Computed values

## hydroxylated monoclinic ZrO2(-111), with 4.5 bridging OH per nm², surface Zr atom (bonded to 7 O, and to O of the adsorbate; 1.9 Å below the adsorbate-free surface's top heavy atom) beside reacted H2O2 (split into HO2 (on Zr) and H (on O)), coverage 0.75 per nm²
r²SCAN+rVV10 results
remark: other products may be lower
shortest bond length Zr-O: 2.05 Å
longest bond length Zr-O: 2.27 Å
bond length Zr-O (to the adsorbate): 2.77 Å

## the fourth transition state in the aqueous cleavage of the Si-N bond of Si(NHSiH3)F2-NHSiH3 (a cluster model of silicon nitride) by F⁻, 3 further explicit waters, etchant at 1 mol/L, associative path; at this point: Si-N breaks
ωB97M-V/SMD//B3LYP-D4 results
Si-N Wiberg bond order (bond to the leaving group): 0.15
intrinsic atomic orbital charge on the central Si: 1.91 e
intrinsic atomic orbital charge on the leaving N: -0.97 e

## β-gallium sesquioxide, Ni substitutional on Ga, global-minimum configuration found for each charge state
r2SCAN meta-GGA results
remark: not checked against measurements
relaxation volume (charge 0): -2.3 Å³

## isolated neutral Ru–La atom pair, lowest state found, referenced to the free atoms
scalar-relativistic ωB97M-V results
remark: not checked against measurements
interaction energy (0.8 Å apart): 658.2 eV
interaction energy (0.9 Å apart): 411.7 eV
interaction energy (1 Å apart): 253.3 eV
interaction energy (1.1 Å apart): 153.5 eV
interaction energy (1.2 Å apart): 91.62 eV
interaction energy (1.3 Å apart): 53.40 eV

## Ru(PF3)4* fragmentation step giving Ru(PF3)3* + PF3* on an Ru(0001) slab
rev-vdW-DF2 results
remark: this method missed its lab check; the saddle has no imaginary mode on a rigid slab
activation barrier from the adsorbed reactant: 0.03 eV

## SiCl2CH3* dissociation to SiClCH3* + Cl* at the (111) surface of nickel
rev-vdW-DF2 results
Si-Cl distance in the transition state (breaking bond): 2.44 Å
magnitude of the transition state's imaginary frequency (rigid slab): 41 cm-1
net Bader charge on the adsorbate in the transition state: -0.09 e
zero-point correction to the forward barrier: -0.02 eV

## amorphous SiO2 with 4.1 OH per nm², reaction O-H* + HfI4 → O-HfI3* + HI at a full inhibitor layer of trimethoxy(propyl)silane (bound by Si(nPr)(OMe)3 + H* → SiC5H13O2* + CH4O; 2.8 per nm²), less one molecule per cell,, 1.45 nm² cell, gas at 10 Pa
transition-state theory on r²SCAN+rVV10 results
remark: not checked against measurements; one patch of a glass that a learned potential made; the slab has a lower form; with estimated vibrations
log10 of the net rate per site in s⁻¹, ignoring competing reactions (150 °C): 4.0
log10 of the net rate per site in s⁻¹, ignoring competing reactions (250 °C): 3.9
log10 of the net rate per site in s⁻¹, ignoring competing reactions (350 °C): 3.9

## a-HfO2 with 6.7 F/nm², reaction Hf(CO)* + 4 F* → Hf vacancy + HfF4(CO)(g) at a top Hf atom (originally bonded to 5 F and 1 O), simulation cell with a 1.19 nm² cross-section parallel to the surface
rev-vdW-DF2//r²SCAN+rVV10 results
remark: not checked against measurements; a state may be metastable; one patch of a glass that a learned potential made; the surface is metastable, as it has a lower form
desorption energy of the etch product: 3.32 eV

## bare WC(0001), ending in W versus amorphous SiO2 with 4.1 OH per nm², initial uptake of MoCl5 after the inhibitor aniline (100 Pa; a full layer wherever it stays), at 10 Pa precursor
transition-state theory on rev-vdW-DF2//r²SCAN+rVV10 (no better than guessing on published processes) results
remark: this method missed its lab check on sticking probabilities; first steps on ideal surfaces, not a film's selectivity; one patch of a glass that a learned potential made; the slab has a lower form; this approach missed its lab check on selectivity; uptake on SiO2 may be too low; uptake on WC(0001) is rough
log10 of the uptake rate on WC(0001) over that on SiO2 (250 °C): 2
log10 of the uptake rate on WC(0001) over that on SiO2 (400 °C): 2.5
log10 of the uptake rate on WC(0001) over that on SiO2 (550 °C): 2.7

## wurtzite aluminium nitride, Si substitutional on N, charge +2, spin 3/2, about C3v symmetry, nucleus: N with 4 Al at 1.86 to 1.91 Å, 2.94 Å from the atom with the most spin, mean of 3 alike
DD-PBE0 on HSE06 geometries results
isotropic ¹⁴N hyperfine coupling a: 5.79 MHz
axial ¹⁴N hyperfine coupling b (A∥ = a + 2b): 1.85 MHz
quadrupole coupling eQVzz/h of ¹⁴N: -0.29 MHz
net spin on the atom (in its Voronoi cell): 0.105 electrons

## Rh(NH2)⁺ + NH2⁻ channel in the electron-impact ion-pair dissociation of gas-phase Rh(NH2)2
B2GP-PLYP-D3(BJ)//ωB97X-D3(BJ) results
remark: not checked against measurements
thermochemical threshold energy at 0 K: 9.79 eV

## oxygen vacancy (V_O) in amorphous indium gallium zinc oxide with In:Ga:Zn = 1:1:2, mean over O sites coordinated by 1 In and 3 Zn
r2SCAN meta-GGA results
remark: a learned potential made the glass; not checked against measurements
energy relative to the average O site (charge +2): -0.10 eV

## amorphous In-Ga-Zn-O (In:Ga:Zn = 2:1:3), O atom (bonded to 1 In, 1 Ga and 2 Zn at 1.84 to 2.38 Å), quenched sample no. 2, free of defects
LAK on r²SCAN geometries results
remark: such values missed their lab check; a learned potential made the glass
quadrupole coupling C_Q of ¹⁷O: 2.00 MHz

## gaseous Rh(CO)(PF3), name: carbonyl(trifluorophosphine)rhodium
binary-encounter-Bethe (BEB) theory on Hartree-Fock orbitals with an ωB97M-V threshold results
remark: not checked against measurements; its ionization threshold is unsure; Hartree-Fock's electronic state may differ from DFT's
peak total electron-impact ionization cross section: 13.1 Å²
electron energy at the peak of the ionization cross section: 98 eV

## one Hf atom on a perfect GaS monolayer without a substrate
rev-vdW-DF2 on r²SCAN+rVV10 geometries results
remark: not checked against measurements; a trap on the path costs more to leave; the highest hop lies on one face, not in the crossing
barrier to pass through the sheet from where it lands: 0.07 eV

## polar o-phase (Pca21) ZrO2 (100) film with 6 layers of metal ions and vacuum on both sides, polar c direction, nothing adsorbed, each 51 Å² 1×2 cell with 1 O vacancy and 2 Y in place of Zr, Y in the top cation plane
r²SCAN+rVV10 results
remark: not checked against measurements; the doped film is only metastable; the k-mesh can miss a band edge
ionisation energy (face near the dopants): 6.66 eV
ionisation energy (far face): 7.58 eV
electron affinity (face near the dopants): 2.65 eV
electron affinity (far face): 3.57 eV
theoretical band gap (counting any surface states): 4.01 eV

## 4-layer stack of BN in Ab Bc Ca Ac stacking, stacking written from the bottom layer up, anion sites capitalized
r²SCAN+rVV10 results
remark: not checked against measurements
mean electrostatic potential at layer 2's atoms minus layer 1's (from the bottom): 142.7 mV
electron transfer upward from layer 1 to layer 2: -3.26 ×10¹² cm⁻²
mean electrostatic potential at layer 3's atoms minus layer 2's (from the bottom): 122.6 mV
electron transfer upward from layer 2 to layer 3: -3.20 ×10¹² cm⁻²
mean electrostatic potential at layer 4's atoms minus layer 3's (from the bottom): -22.1 mV
electron transfer upward from layer 3 to layer 4: 0.17 ×10¹² cm⁻²

## otherwise H-covered diamond(001)-2×1, reaction CH3* → CH3(g) (desorption of a radical) at a surface C atom, a neighbouring C bears H, 1.01 nm² cell
rev-vdW-DF2//r²SCAN+rVV10 results
remark: not checked against measurements
desorption energy: 4.03 eV

## TiO2:Be,W (rutile, 1 Be_Ti + 1 W_Ti in 8 f.u.), minimum-energy configuration among those tried, relaxed to σ = 0, SG P1, ideal rutile axes a ≤ b, one domain, 0 K, constant strain
r²SCAN+rVV10 with PBEsol's Born charges and ε∞ results
remark: this method missed its lab check; the rutile cell is partly reconstructed; the cell is polar, so this may be a frozen ferroelectric's response; undoped rutile TiO2 comes out much too soft
lowest principal static permittivity: 42.4
middle principal static permittivity: 55.2
highest principal static permittivity: 67.3

## hexagonal tantalum(III) nitride [No. 189], V_Ta–O complex, lowest-energy Ta site, O coordinated by 3 Ta and 6 N
PBEsol on rescaled r²SCAN geometries results
remark: not checked against measurements
binding energy of interstitial O to the vacancy (positive if they attract, without zero-point energy): 0.25 eV
binding energy of interstitial O to the vacancy (positive if they attract, with zero-point energy from r2SCAN): 0.26 eV

## reaction 17/4 TaSi2(s) + Ta(N(CH3)2)5(g) → 5/4 Si3N4(s) + 19/4 SiC(s) + 21/4 TaC(s) + 15 H2(g)
r²SCAN+rVV10//rev-vdW-DF2 results
remark: this method missed its lab check, putting depositions too far uphill
electronic reaction energy: -9.14 eV
reaction free energy with each gas at 1 bar (200 °C): -19.64 eV
reaction free energy with each gas at 1 bar (300 °C): -21.14 eV
reaction free energy with each gas at 1 bar (400 °C): -22.68 eV

## reaction GeH2Cl(g) + e⁻ → GeH2⁺(g, loosely bound complex) + Cl(g) + 2e⁻
B2GP-PLYP-D3(BJ)//ωB97X-D3(BJ) results
remark: not checked against measurements
thermochemical threshold energy at 0 K: 11.77 eV

## gas-phase reaction SiI3 → SiI2 + I
PBE0-D3(BJ) results
Si-I distance to the leaving ligand in the reactant: 2.445 Å
total Wiberg-Mayer bond order to the leaving ligand: 1.05
relaxed force constant of the bond that breaks: 167 N/m
Bader charge on the leaving ligand in the reactant: -0.48 e
electronic dissociation energy to unrelaxed fragments: 204 kJ/mol

## amorphous In-Ga-Zn-O (In:Ga:Zn = 4:2:3), O atom (bonded to 1 Ga and 3 Zn at 1.89 to 2.03 Å), quenched sample no. 2, free of defects
r²SCAN with semicore states results
remark: such values missed their lab check; a learned potential made the glass
quadrupole coupling C_Q of ¹⁷O: -1.81 MHz